Simulation summary

A C atom (in C5H8O2; bonded to H and 2 C, and to C of the surface) of reacted acetylacetone (enol) (turned into C6H11O2 (with CH3 from the slab, on Si)) on amorphous SiO₂ with 4.1 Si-CH₃ groups/nm² (0.69 nm⁻² coverage) was studied in r²SCAN+rVV10 (remark: one small patch, and a learned potential made the glass; other products may be lower), where its C-H bond distance equals 1.09 Å, its bond distance R(C–C) equals 1.52 Å, its d(C_ads–C_surf) equals 1.50 Å and its vertical offset Δz from the highest non-H atom of the pre-adsorption surface equals 1.1 Å.